First-principles data

According to PBEsol on HSE06 geometries, the C-B pair (C_N–B_Si) in beta-Si3N4 (charge -1, spin 1/2, on the N site with 3 Si at a mean 1.73 Å, about Cs symmetry, nucleus: Si with 4 N at 1.71 to 1.75 Å, 4.1 Å from the atom with the most spin, mean of 2 alike) (remark: the isotropic part lacks core polarization) has a ²⁹Si isotropic hyperfine coupling constant of -2.78 MHz and a ²⁹Si dipolar hyperfine coupling T (A∥ = a_iso + 2T) of -0.45 MHz. At the r²SCAN+rVV10 level, the reaction B-O + H2 → B-H + H-O of one molecule with one B-O bond in amorphous Si28B6P4O75 (BPSG, 3 B : 2 P : 14 Si) (transition-state structure at a typical bond of length 1.37 Å, where the B under attack has 3 O neighbors and the departing O has 1 B and 1 Si, at 138° to the bond) (remark: the glass is a bond-switching model) shows a Bader charge on the attacked B atom of 2.36 e, a partial charge (Bader) on the leaving O of -1.53 e, an AIM charge on the attacking hydrogen atom from the reactant molecule of -0.54 e and a Bader charge of the transferred hydrogen of 0.51 e.